low-density non-crystalline InGaZnO4 (mass density 5.24 g/cm³), Ga atom (bonded to 4 O; 3.84 Å from the defect) at an O vacancy holding one H (charge -1; as H on metal; the missing O was bonded to 2 In and 1 Ga; nearest metals Ga at 1.8 Å, In at 2.2 Å, In at 2.5 Å, Ga at 3.2 Å and In at 3.5 Å) / HSE06 on r2SCAN geometries (remark: such values missed their lab check; a learned potential made the glass; metals trap two of the electrons, and in HSE06 such forms are almost never as stable as charge +1; includes a lasting rearrangement of the glass) / C_Q(⁷¹Ga) -27.0 MHz